Crystal	Symmetry	Case	Method	Result
rock salt BaO	Fm3̄m	oxygen-site arsenic (As(O)), 1 in 16	r²SCAN+D3(BJ)	net spin magnetisation per cell 1 μB; largest atomic spin magnetic moment 0.536 μB
Fe4Sb4SeS3	P1	-	HSE06	ΔEf 0.0 eV/atom